DFT results

When bilayer BiBr3 is calculated with r²SCAN+rVV10 (remark: this method failed a lab check: normal stiffness), the normal traction–separation stiffness is 33.6 GPa/nm.

When the junction between InP0.375As0.625 and CdSe0.3125S0.6875 (substrate: CdSe0.3125S0.6875(110)) is calculated with HSE06 with spin–orbit coupling, the valence band offset ΔEv (positive if lower in CdSe0.3125S0.6875) is 1.061 eV, the calculated bandgap of InP0.375As0.625 is 0.711 eV and the calculated bandgap of CdSe0.3125S0.6875 is 1.804 eV.

When a HfC/CdSe(0001) stack is calculated with r²SCAN with HSE06 band edges (remark: this method failed a lab check: a barrier's change between two contacts on one III–V crystal; this method failed a lab check: a barrier's change between two nitrides or other such compounds on Si or Ge), the electron barrier height is -0.25 eV and the hole barrier height is 1.66 eV.

When a Zr5Al3C(0001) (P63/mcm)/Na2Se(111) (Fm-3m) stack is calculated with r²SCAN+rVV10 with HSE06 band edges (remark: this method failed a lab check: a barrier's change between two metals on one substrate), the electron barrier height is 0.42 eV and the hole barrier height is 2.53 eV.

We ran r²SCAN on HfSi2(010)/Si(001) interface with As substituted for Si (areal density 1.69 × 10¹⁴ cm⁻²) (remark: the contact is strongly strained; an idealized interface; this method failed its lab check) and found that its E(Si site, bulk HfSi2) − E(main interface site) is -0.03 eV.

When crystalline MoZrN2 in contact with a-ZrO2, with 4.5 interfacial O atoms per nm² is calculated with r²SCAN (remark: a learned potential made the glass), the Φm,vac (separated metal slab) is 5.559 eV.

When PbTiO3(110) (Pm-3m)/SiC2N4(110) (Pn-3m) is calculated with r²SCAN+rVV10, the shortest film–substrate distance is 1.59 angstrom and the interface dipole Δ is -0.82 eV.

When Cu3Al(021) (Pmmn)/WS2(0001) (P63/mmc) is calculated with r²SCAN+rVV10, the shortest film–substrate distance is 2.48 angstrom and the interface dipole Δ is 0.18 eV.

When Al(111) on a Si-terminated X1 oxyorthosilicate-structured La2SiO5(010) substrate is calculated with r²SCAN+rVV10 with HSE06 band edges, the electron barrier height is 1.30 eV.

When Ir(111) on CaWO4(001) (scheelite structure) is calculated with r²SCAN+rVV10, the interface distance d_int is 2.28 angstrom.

We ran r²SCAN+rVV10 on bilayer TiTe3 and found that its normal traction–separation stiffness is 57.2 GPa/nm, its interlayer shear force constant per unit area is 13.2 GPa/nm and its interlayer gap between outermost atomic planes is 3.351 angstrom.

When AgGaS2(103) (I-42d)/CuInS2(103) (I-42d), fit 2 is calculated with r²SCAN+rVV10, the ideal work of adhesion is 1.64 J/m^2, the shortest cross-interface distance d_min is 2.29 angstrom and the interface dipole Δ is 0.63 eV.